First-principles data

1. CuNb$_{5}$ in P4/mmm: GGA-PBEsol elastic constant C33 270.6 GPa, elastic constant C44 31.65 GPa, Poisson's ratio (Hill average) 0.390, longitudinal speed of sound in a polycrystal 5.210 km/s, transverse speed of sound in a polycrystal 2.211 km/s, elastic Debye temperature 292.1 K
2. C$_{3}$P$_{2}$Ta$_{5}$ in R$\bar{3}$m, +3% [0001] uniaxial strain: r2SCAN meta-GGA lattice constant a 3.201 Å, lattice constant c 44.04 Å, density 12.79 g/cm³, mean distance to the nearest neighbour 2.297 Å, shortest distance from P to its first shell of neighbours 2.566 Å, longest distance from P to its first shell of neighbours 2.574 Å